At the TASK level, Mn$_{2}$HfCa$_{3}$O$_{9}$ [P$\bar{3}$m1] shows a hole mass (harmonic mean over directions) of 1.297 m_e and a largest spin moment on one atom of 2.939 μB.

At the PBEsol+U level, Zn$_{2}$PbO$_{3}$ [Immm] (at p = 5 GPa) shows a hole mass (harmonic mean over directions) of 0.592 m_e.

At the r²SCAN+rVV10 level, AuNCO [Pm] (remark: doubtful) shows a hole mass (harmonic mean over directions) of 2.312 m_e.

According to DFT (PBEsol), ZnHgCd$_{2}$S$_{4}$ [R3m] has a hole mass (harmonic mean over directions) of 0.220 m_e.

At the HLE16 level, gamma-Sn$_{2}$Bi$_{2}$O$_{7}$ ((110) plane strained biaxially by -2%) (remark: doubtful) shows a hole mass (harmonic mean over directions) of 3.782 m_e.

According to MS2, ZnMgPb$_{2}$S$_{4}$ [Pm] has a hole mass (harmonic mean over directions) of 0.947 m_e.

According to DFT (PBEsol), Y2MnS4 [Fd-3m] (+1% uniaxial strain along [001]) has a hole mass (harmonic mean over directions) of 0.435 m_e, a largest spin moment on one atom of 4.224 μB, a magnetocrystalline anisotropy (positive for an easy axis) of 0.000 meV/atom, a magnetocrystalline anisotropy per volume (positive for an easy axis) of -0.002 MJ/m³, an orbital moment of the most magnetic element of 0.003 μB and an energy relative to the unstrained cell of 0.370 meV/atom.

At the TASK level, Pb2CdO3 [I4/mmm] shows a hole mass (harmonic mean over directions) of 0.485 m_e.

At the DFT (r2SCAN) level, Sn$_{4}$LiCsCl$_{10}$ [I422] shows a hole mass (harmonic mean over directions) of 1.537 m_e.

According to MGGAC, Mg$_{3}$Hg$_{2}$S$_{4}$Se [I$\bar{4}$m2] has a hole mass (harmonic mean over directions) of 0.574 m_e.

According to GLLB-SC, HgZnS$_{2}$ [P2$_{1}$/m] has a hole mass (harmonic mean over directions) of 0.395 m_e.

At the DFT (r2SCAN) level, CH4 [I-43m] (at 1.5 GPa) (remark: doubtful) shows a hole mass (harmonic mean over directions) of 1.495 m_e.